DFT results

| Formula | Symmetry | System | Theory | Result |
|---|---|---|---|---|
| Au3Al intermetallic | I4/mcm | - | AM05 | density of states within about 0.4 eV of the Fermi level 0.259 states/eV per atom |
| CdCuZn2Se4 | I-42m | - | DFT (r2SCAN) | density 5.499 g/cm³; mean distance to the nearest neighbour 2.438 Å; lattice constant a 5.691 Å; mean distance from the Cd site to its 4 nearest neighbours 2.635 Å |
| NaZnGa2 intermetallic | Cmcm | - | MACE-MPA-0 (machine-learned potential) | formation energy -0.1 eV/atom |
| dicalcium stannate | Pbam | ε_biax = +3% in the (001) plane, all other strains zero | DFT (r2SCAN) | energy relative to the unstrained cell 20.24 meV/atom; mean in-plane stress, positive in tension 8.057 GPa |